DFT results

Formula & Symmetry & System & Functional & Electron affinity χ [eV] \\
\hline
RbSbF3Br & P-1 & (010) surface, 6.8 Å film & HISS & 1.61 \\
CsAgTeS$_{3}$ & #14 & (001) surface, 12.2 Å film & r²SCAN & 4.30 \\
PbO & #186 & ultrathin sheet, 1 layer & r²SCAN+rVV10 & 2.13 \\
CaMgS$_{2}$ & #63 & (001) surface, 16.4 Å film & SG4 & 1.95 \\
CdHg$_{2}$Se$_{2}$Te & #36 & (110) surface, 19.8 Å film & GGA-PBEsol & 4.83 \\
ScInN2 & P3m1 & (11-20) surface, 8.9 Å film & HSE & 3.04 \\
YAlO3 & Pnma & (001) surface, 7.7 Å film & HSE & 2.28 \\
CsBrF$_{6}$ & #166 & (11$\bar{2}$0) surface, 5.8 Å film & r²SCAN-L & 4.05 \\
AlCl3 & R-3 & sheet, 4 layers & optB88-vdW & 2.65 \\
MgCdZn$_{4}$O$_{6}$ & #12 & (100) surface, 6.5 Å film & r²SCAN & 4.34 \\
Ra$_{2}$Sn & #225 & (111) surface, 9.8 Å film & r²SCAN+SOC & 1.92 \\
MoInO$_{4}$ & #14 & (001) surface, 3.6 Å film & TASK & 4.06 \\